When the indium gallium oxide In<sub>4</sub>Ga<sub>2</sub>O<sub>9</sub> (Cmcm, No. 63) is calculated with r2SCAN meta-GGA, the density ρ is 6.79 g cm⁻³, the energy relative to the most stable decomposition products is 20 meV/atom and the E<sub>coh</sub> is 4.63 eV atom⁻¹.
We ran r²SCAN+rVV10 on LiMgScTe3 (P-31m) and found that its density ρ is 4.96 g cm⁻³, its energy relative to the most stable decomposition products is 23 meV/atom and its E<sub>coh</sub> is 3.78 eV atom⁻¹.
We ran r²SCAN+rVV10 on the sodium thallium indium selenide NaTl<sub>4</sub>In<sub>5</sub>Se<sub>10</sub> (I4/m, No. 87) and found that its density ρ is 6.70 g cm⁻³, its energy relative to the most stable decomposition products is 11 meV/atom and its E<sub>coh</sub> is 3.25 eV atom⁻¹.
When the barium gold iodide Ba<sub>3</sub>AuI<sub>5</sub> (Pnma, No. 62) is calculated with r²SCAN+rVV10, the density ρ is 5.80 g cm⁻³ and the E<sub>coh</sub> is 3.80 eV atom⁻¹.
We ran r2SCAN meta-GGA on Hf<sub>3</sub>Si<sub>2</sub>N<sub>2</sub> (P6<sub>3</sub>/mmc, No. 194) and found that its density ρ is 10.65 g cm⁻³, its energy relative to the most stable decomposition products is 287 meV/atom, its E<sub>coh</sub> is 6.49 eV atom⁻¹ and its Fermi-level density of states is 0.24 per eV per atom.
When the W-Mo-Sn compound W<sub>2</sub>MoSn (P4/nmm, No. 129) is calculated with r2SCAN meta-GGA, the density ρ is 13.91 g cm⁻³, the energy relative to the most stable decomposition products is 163 meV/atom, the E<sub>coh</sub> is 6.05 eV atom⁻¹ and the Fermi-level density of states is 0.37 per eV per atom.
We ran r²SCAN+U on the lanthanum zinc oxide La<sub>4</sub>Zn<sub>3</sub>O<sub>9</sub> (Pnma, No. 62) and found that its density ρ is 6.68 g cm⁻³ and its energy relative to the most stable decomposition products is 55 meV/atom.
When UNiBaKO<sub>6</sub> (P4/nmm, No. 129) is calculated with r2SCAN meta-GGA, the density ρ is 6.92 g cm⁻³, the energy relative to the most stable decomposition products is 56 meV/atom and the E<sub>coh</sub> is 5.59 eV atom⁻¹.
We ran r2SCAN meta-GGA on TaHfBC (Cmcm, No. 63) and found that its density ρ is 13.25 g cm⁻³, its energy relative to the most stable decomposition products is 68 meV/atom, its E<sub>coh</sub> is 7.95 eV atom⁻¹ and its Fermi-level density of states is 0.18 per eV per atom.
When TlLa16Ir15O48 (P-1) is calculated with r²SCANh, the density ρ is 9.88 g cm⁻³.
When the sodium rhodium phosphide NaRh<sub>5</sub>P<sub>3</sub> (Pnma, No. 62) is calculated with r2SCAN meta-GGA, the density ρ is 8.14 g cm⁻³, the energy relative to the most stable decomposition products is 41 meV/atom, the E<sub>coh</sub> is 5.05 eV atom⁻¹ and the Fermi-level density of states is 0.34 per eV per atom.
When MoW<sub>3</sub>Al<sub>2</sub>Tl<sub>2</sub>O<sub>16</sub> (P3m1, No. 156) is calculated with r²SCAN+rVV10, the density ρ is 5.87 g cm⁻³, the energy relative to the most stable decomposition products is 37 meV/atom and the E<sub>coh</sub> is 6.04 eV atom⁻¹.
We ran r²SCAN+rVV10 on Li2Hf4Te9 (P321) and found that its density ρ is 7.15 g cm⁻³ and its E<sub>coh</sub> is 4.49 eV atom⁻¹.
We ran r2SCAN meta-GGA on Zr2ON2 (Fddd) (no spin) and found that its density ρ is 5.36 g cm⁻³ and its E<sub>coh</sub> is 6.97 eV atom⁻¹.
We ran r²SCAN+rVV10 on Si4O5(BO3)2 (P1) and found that its density ρ is 2.37 g cm⁻³, its energy relative to the most stable decomposition products is 49 meV/atom and its E<sub>coh</sub> is 6.58 eV atom⁻¹.
When AgK<sub>2</sub>SbS<sub>4</sub> (I-4, No. 82) is calculated with r²SCAN+rVV10, the density ρ is 3.28 g cm⁻³ and the E<sub>coh</sub> is 3.28 eV atom⁻¹.
When the yttrium manganese scandium nitride Y<sub>7</sub>MnSc<sub>4</sub>N<sub>12</sub> (Cm, No. 8) is calculated with r²SCANh, the density ρ is 5.38 g cm⁻³ and the energy relative to the most stable decomposition products is 93 meV/atom.
When W<sub>13</sub>AgTe<sub>4</sub>Se<sub>22</sub> (R3, No. 146) is calculated with r²SCAN+rVV10, the density ρ is 8.54 g cm⁻³, the energy relative to the most stable decomposition products is 82 meV/atom, the E<sub>coh</sub> is 4.99 eV atom⁻¹ and the Fermi-level density of states is 0.22 per eV per atom.
We ran r²SCAN+rVV10 on Tb3AsSe3 (Pm-3m) and found that its density ρ is 6.92 g cm⁻³ and its energy relative to the most stable decomposition products is 89 meV/atom.
We ran r2SCAN meta-GGA on the Sm-Er-Pt-Pb compound Sm<sub>3</sub>Er<sub>2</sub>Pt<sub>2</sub>Pb (I-42m, No. 121) and found that its density ρ is 10.85 g cm⁻³, its energy relative to the most stable decomposition products is 55 meV/atom and its Fermi-level density of states is 0.83 per eV per atom.
When the gallium aluminum nitride Ga<sub>2</sub>AlN<sub>3</sub> (P-4m2, No. 115) is calculated with r2SCAN meta-GGA, the density ρ is 5.21 g cm⁻³, the energy relative to the most stable decomposition products is 16 meV/atom and the E<sub>coh</sub> is 4.89 eV atom⁻¹.
When In2Ge2O7 (C2/m) (no spin) is calculated with r2SCAN meta-GGA, the density ρ is 5.66 g cm⁻³ and the E<sub>coh</sub> is 4.75 eV atom⁻¹.
When Mn<sub>2</sub>GeO<sub>6</sub> (P4<sub>2</sub>/mnm, No. 136) is calculated with r²SCAN+U, the density ρ is 5.53 g cm⁻³ and the energy relative to the most stable decomposition products is 1 meV/atom.
When HfAu2 (I4/mmm) is calculated with r2SCAN meta-GGA, the density ρ is 17.27 g cm⁻³, the energy relative to the most stable decomposition products is -40 meV/atom, the E<sub>coh</sub> is 5.00 eV atom⁻¹ and the Fermi-level density of states is 0.37 per eV per atom.